{"formula": "monoclinic (P21/c) ZrO2 with In on 6.25% of the cation sites and compensating vacancies on 1.56% of the O sites", "case": "clamped to the polar phase's (001) plane at 0% biaxial strain, in its own lowest orientation, one quasi-random Zr30In2O63 cell", "xc": "r2SCAN+rVV10", "mean bond length of Zr [Å]": 2.139}